Simulation summary

With LDA, we obtain for a neutral Zn vacancy defect in ZnCd2MgSe4 in P-42m (32 atoms/cell) (remark: doubtful) a net spin moment of the cell of 0.003 μB.
Calculations on the (11-20) surface of HgAs2 in P-3m1 (t_film = 9.2 Å) with r²SCAN yield a calculated smallest direct gap of 0.882 eV.
Calculations on GaNaSi in P6_3/mmc with HSE06 yield a calculated smallest direct gap of 0.941 eV.
With MACE-MPA-0 (machine-learned potential), we obtain for Au at the Ru position (site 1 of 2) in Al5RhRu4 in P4/mmm (sublattice concentration 1/16) a substitution energy of 0.18 eV.